Computed values

compound; symmetry; system; method; result; measured
VMo3N4; P-3m1; -; GGA-PBE; "lattice constant a 2.844 Å; lattice constant c 11.18 Å"; -
ordered In₀.₂₅Ga₀.₂₅Al₀.₅N; #111; Mg substitutional on In (Mg_In), 1 in 4; GGA-PBE; "lattice constant a 4.572 Å; lattice constant c 4.589 Å; mean distance from the doped site to its 4 nearest neighbours 2.059 Å; change in volume per atom -1.235 %"; -
ordered Ta₀.₅Nb₀.₅S₂; #187; -; PBE+D3(BJ); "lattice constant a 3.299 Å; lattice constant c 11.62 Å"; -
romarchite (stannous oxide); -; -; PBE+D3(BJ); "lattice constant a 3.838 Å; lattice constant c 4.746 Å; density 6.400 g/cm³; mean distance to the nearest neighbour 2.243 Å; mean spacing of the layers 4.747 Å"; a = 3.804, c = 4.826 Å (tetragonal PbO (B10) type), density = 6.25 g/cm³ (tetragonal, PbO (red) type)
MnSi2O5; C2/c; Ga substituting for Si (4-fold site), 1 in 8; GGA-PBEsol; "lattice constant a 6.845 Å; lattice constant b 8.001 Å; lattice constant c 6.749 Å; mean distance from the doped site to its 4 nearest neighbours 1.815 Å; change in volume per atom 3.772 %"; -
ordered Hf₀.₂₅Ti₀.₇₅O₂; #3; -; r2SCAN meta-GGA; "lattice constant a 4.640 Å; lattice constant b 5.566 Å; lattice constant c 4.981 Å"; -
Bi₃SbTe₆; #6; -; PBE+D3(BJ); "lattice constant a 7.547 Å; lattice constant b 4.345 Å; lattice constant c 10.52 Å; density 7.491 g/cm³; mean distance to the nearest neighbour 3.061 Å; β of the conventional cell 103.4 °"; -
ordered Mg₀.₇₅Zn₀.₂₅O; #11; N substitutional on O (N_O) (next to 3 Mg and 3 Zn), 1 in 16; GGA-PBE; "lattice constant a 5.221 Å; lattice constant b 3.021 Å; lattice constant c 10.07 Å; mean distance from the doped site to its 6 nearest neighbours 2.140 Å; change in volume per atom 0.435 %"; -